First-principles data

crystal	symmetry	case	method	mean atomic volume [Å3/atom]
Pt5SnSb	#123	P = 6 GPa	OFR2	16.9
Cd2WMoN4	#187	-	AM05	11.2